Simulation summary

Compound & Case & Method & Remark & Result \\
\hline
monoclinic HfO2(001) on amorphous SiO2 & interstitial H (charge +1; 0.2 Å into the monoclinic HfO2 from the interface; nearest its centre are H at 0.0 Å, O at 1.0 Å and O at 1.9 Å) in a stack & PBEsol on HSE06 geometries & atoms' shifts narrowly missed their lab check; one small model of the interface & Hf 4f ΔBE due to the defect (initial state, single atom, r = 2.9 Å from the defect centre) 0.33 eV; initial-state ΔBE(O 1s) due to the defect (avg. of 2 atoms, 3.0 Å from defect center) 0.27 eV; O 1s ΔBE due to the defect (initial state, single atom, r = 3.1 Å from the defect centre) 0.33 eV; Hf 4f ΔBE due to the defect (initial state, single atom, r = 3.2 Å from the defect centre) 0.37 eV; O 1s ΔBE due to the defect (initial state, single atom, r = 3.2 Å from the defect centre) 0.25 eV; Si 2p ΔBE due to the defect (initial state, single atom, r = 3.4 Å from the defect centre) 0.28 eV \\
amorphous HfO2 on amorphous InGaZnO4 & O vacancy with added H (charge +3; 2.7 Å into the amorphous HfO2 from the interface; nearest its centre are H at 0.0 Å, O at 1.0 Å and O at 1.5 Å) in a stack & PBEsol on HSE06 geometries & atoms' shifts narrowly missed their lab check; one small model of the interface; includes a wider rearrangement of the stack; atoms move off their sites; the passivant doesn't stay bonded at the defect & initial-state Hf 4f core-level shift (CLS) in binding energy due to the defect for a single atom at 2.7 Å from its centre (lower in value of 2 inequivalent sites there) -0.10 eV; initial-state contribution to the defect-induced Hf 4f binding-energy shift ΔE$_B$ of an individual atom 2.7 Å from the defect center (algebraically higher of 2 distinct shifts at that distance) 0.40 eV; O 1s ΔBE due to the defect (initial state, single atom, r = 2.9 Å from the defect centre) 0.15 eV; Hf 4f ΔBE due to the defect (initial state, single atom, r = 2.9 Å from the defect centre) 0.43 eV; initial-state ΔBE(Hf 4f) due to the defect (avg. of 2 atoms, 3.0 Å from defect center) 0.19 eV; O 1s ΔBE due to the defect (initial state, single atom, r = 3.1 Å from the defect centre) -0.08 eV \\
(100)-oriented orthorhombic Hf$_{0.5}$Zr$_{0.5}$O$_2$ on amorphous SiO$_2$ & O vacancy with 2 Al in place of Hf and Zr beside it (charge 0; 1.1 Å into the orthorhombic Hf0.5Zr0.5O2 from the interface; nearest its centre are O at 1.7 Å, Al at 2.1 Å and O at 2.1 Å) in a stack & PBEsol on HSE06 geometries & atoms' shifts narrowly missed their lab check; one small model of the interface; the alloy is an ordered stand-in & Hf 4f ΔBE due to the defect (initial state, single atom, r = 3.1 Å from the defect centre) 0.02 eV; defect-induced chemical shift of the oxygen 1s binding energy (initial state, one atom, 3rd highest value among 3 environments at 3.3 Å from the defect centre) -0.60 eV; defect-induced ΔE$_B$(O 1s) (initial state, one atom 3.3 Å from the defect center, 2nd highest of 3 distinct values there) -0.17 eV; initial-state O 1s binding-energy shift caused by the defect (mean over 2 atoms 3.3 Å from the defect's centre, the highest in value of 3 sorts there) 0.18 eV; Si 2p ΔBE due to the defect (initial state, single atom, r = 3.5 Å from the defect centre) 0.15 eV; Zr 3d ΔBE due to the defect (initial state, single atom, r = 3.6 Å from the defect centre) 0.00 eV \\